Computed values

Task: estimate the PBEsol on r²SCAN geometries result for N on O's site (1.3 Å outside the electrode's outer plane that the polarization points away from; nearest its centre are N at 0.0 Å, W at 1.9 Å and W at 2.1 Å) in a stack of W(001)/orthorhombic Hf0.5Zr0.5O2/W(001) stack with 6.0 extra O atoms per nm² (remark: atoms' shifts narrowly missed their lab check; one small model of the interface; the stack has a lower, rebuilt form).
Answer: initial-state shift in the 4f binding energy of one tungsten atom caused by the defect centered 1.9 Å away -0.10 eV, initial-state shift in the 4f binding energy of one tungsten atom caused by the defect centered 2.1 Å away -0.11 eV, initial-state shift in the 4f binding energy of one hafnium atom caused by the defect centered 2.1 Å away -0.17 eV, initial-state shift in the 1s binding energy of one oxygen atom caused by the defect centered 2.7 Å away -0.05 eV, initial-state shift in the 1s binding energy of one oxygen atom caused by the defect centered 2.9 Å away -0.14 eV and initial-state shift in the 1s binding energy of one oxygen atom caused by the defect centered 3.0 Å away -0.05 eV

Q: What does PBEsol on r²SCAN geometries give for H on O's site (1.8 Å into the monoclinic HfO2(010) from the electrode's outer plane; nearest its centre are H at 0.0 Å, W at 1.9 Å and Hf at 2.1 Å) in a stack of m-HfO2(010) between two W(110) contacts (5.6 extra O/nm²) (remark: atoms' shifts narrowly missed their lab check; one small model of the interface; includes a wider rearrangement of the stack)?
A: The initial-state shift in the 4f binding energy of one tungsten atom caused by the defect centered 1.9 Å away is -0.44 eV, the initial-state shift in the 4f binding energy of one hafnium atom caused by the defect centered 2.1 Å away is -0.12 eV, the initial-state shift in the 4f binding energy of one hafnium atom caused by the defect centered 2.2 Å away is -0.24 eV, the initial-state shift in the 1s binding energy of one oxygen atom caused by the defect centered 2.4 Å away is 0.08 eV, the initial-state shift in the 1s binding energy of one oxygen atom caused by the defect centered 2.5 Å away is -0.19 eV and the defect-induced O 1s XPS binding energy shift in the initial-state approximation for the one atom of the lower-valued of 2 types located 2.7 Å from the center of the defect is -0.87 eV.